[PET-OMAD-S+D3(BJ) (machine-learned potential)] YAlIn₂N₄ (space group R3̄m) (remark: doubtful: the cell and its end members may not have kept one structure): energy of mixing from YIn3N4 and YAl3N4 in the R-3m structure = 71.65 meV/atom